monoclinic Hg6Cd3ZnS4Te6 (Pm) was studied in HSE, where its calculated band gap Eg equals 0.0 eV.